DFT results

Compound & Symmetry & System & Method & Remark & net magnetic moment μ [Bohr magnetons per atom] & measured \\
\hline
NbMoSi4C6 & No. 156 & - & PBEsol & - & 0.03 & - \\
MnCu2SnTe3Se & No. 8 & on the lattice of MgCu2SnTe3Se & HSE06 & - & 0.62 & - \\
Cu3Au-type MnNi3 & - & +1% uniaxial strain along [110] & HSE12s & doubtful: the cell isn't fully relaxed & 1.85 & unstrained MnNi3 (Cu3Au(L1_2) type, ordered, Pm-3m): saturation moment per atom = 1.1 μB (extrapolated to 0 K, highest reported value) \\
CeHg & No. 221 & - & LDA & - & 0.56 & - \\
NiPd5 & No. 189 & - & PBEsol & doubtful: two programs disagree under PBEsol & 0.44 & - \\
Ti4PdAg3 & No. 123 & on the lattice of Sc4PdAg3 & AM05 & - & 0.51 & - \\
TaTiFe4 & No. 216 & - & AM05 & - & 0.80 & - \\
ordered FeAl0.5Ga1.5O4 & No. 166 & - & LDA & not the ground state & 0.57 & - \\
Rh2Co3Ni & No. 12 & - & r²SCAN+rVV10 & - & 1.38 & - \\
Sc5Co4Ni & P4/mmm & +2.4% uniaxial strain along [100] & HSE06 & doubtful: the cells may be in different spin or electronic states, so their differences needn't come from the stated change & 0.14 & - \\
ScCo2Ag & No. 123 & - & SCAN+rVV10 & doubtful: it relaxed to a cell whose proportions differ from the given one's by over 8% & 0.57 & - \\
Ba2RuZnO6 & Fm-3m & -1% uniaxial strain along [111] & LDA & not the ground state & 0.18 & - \\
ordered Zr0.5Ti0.5Mn2 & No. 216 & - & PBEsol & - & 0.40 & - \\
KCe2FeO6 & R-3 & - & HSE06 & doubtful: the run may have ended in a false, metastable or unconverged electronic or spin state & 0.10 & - \\
Ni2In & No. 227 & on the lattice of Cu2In & HISS & - & 0.43 & - \\
FeCo2Ge & No. 123 & - & LDA & - & 1.25 & FeCo2Ge (Fm-3m): saturation moment per atom = 1.39 μB (at 4.2 or 5 K) \\